Computed values

r²SCAN+rVV10 run on rhombohedral As(0001)/hexagonal PtSn(10-10) stack finished: ideal work of separation (W_sep) = 0.692 J/m2, closest atomic contact across the interface = 2.50 Å, contact potential difference Φ(film) − Φ(substrate) = -0.0377 eV
r²SCAN+rVV10 run on orthorhombic Nb2C(100)/hexagonal LaCu2(10-11) stack finished: ideal work of separation (W_sep) = 3.30 J/m2, closest atomic contact across the interface = 1.96 Å, contact potential difference Φ(film) − Φ(substrate) = 0.0427 eV